Computed values

C4GePb3 in #25 / r2SCAN+rVV10 / DOS near E_F (about ±0.2 eV) 0.312 states/eV per atom
Fe4O9Ta2 in #165 / revPBE / DOS near E_F (about ±0.4 eV) 0.522 states/eV per atom / spin polarization around the Fermi energy -99.99 % / max. atomic spin moment m_s 3.609 μB
Sb2Te3 in R-3m / PBE+D3 / lowest optical-branch frequency at the BZ center (negative for an imaginary mode) 56.77 cm⁻¹
wurtzite AlN in P63mc, -4.5% biaxial strain in the (11-20) plane / rSCAN / ΔE vs. the undeformed cell 54.45 meV per atom / average in-plane normal stress (+ tensile, − compressive) -18.00 GPa
marcasite FeS2 in #58, (001) biaxial strain, ε = +3% / DFT-r2SCAN / harmonic average of the effective mass of holes over crystal directions 0.865 m0 / ΔE vs. the undeformed cell 24.77 meV per atom / average in-plane normal stress (+ tensile, − compressive) 9.531 GPa
BaCaO4V in #107 / DFT (LDA) / total magnetic moment per atom 0.11 μB/atom
Ni3PtSi2Sn2 in #6 / DFT-r2SCAN (remark: doubtful: it includes the strain energy of another functional's geometry) / ΔE_f -0.37 eV per atom
SnGeO4 in Pnc2 / DFT-PBEsol / ΔE_f -1.66 eV per atom
B2CoFe2Ni in #28 / DFT-PBEsol / DOS near E_F (about ±0.4 eV) 0.916 states/eV per atom / spin polarization around the Fermi energy -27.90 % / max. atomic spin moment m_s 1.709 μB
Li2Na2OSe in #160, 6 GPa / HSE06@PBE / calculated energy gap 2.92 eV
ZrTi5 in P-6m2 / DFT-r2SCAN / atomic volume 18.3 Å^3/atom
Al5P3As2 in Imm2 / DFT-PBEsol / bulk modulus B_0 81 GPa